{"compound": "Ru(0001), with a full layer of H in fcc hollows", "system": "surface Ru atom (bonded to 3 H and 9 Ru, and to N of the adsorbate; 0.1 Å above the adsorbate-free surface's top heavy atom) beside intact adsorbed BuNH2, coverage 0.99 per nm²", "method": "r2SCAN on r2SCAN+rVV10 geometries", "Bader charge of Ru (ground state) [e]": 0.29, "Bader charge of Ru (with the core hole, counting its charge) [e]": -0.02}